First-principles data

Calculations on a single gas-phase pair of neutral C and As atoms (lowest state identified, atoms colliding head-on, vs. initial relative kinetic energy) with scalar-relativistic LDA (remark: not checked against measurements) yield a distance of closest approach (at 1000 eV) of 0.3701 Å and a distance of closest approach (at 3000 eV) of 0.226 Å.
With PBE0-D3(BJ), we obtain for the gas-phase reaction Rh(EtCp)(chd) → Rh(chd) + EtCp (chd: 1,3-cyclohexadiene) (remark: not checked against measurements; a structure keeps a stray imaginary mode) a bond dissociation enthalpy at 298 K of 434.3 kJ/mol and a reaction entropy at 298 K and 1 bar of 224 J/(mol K).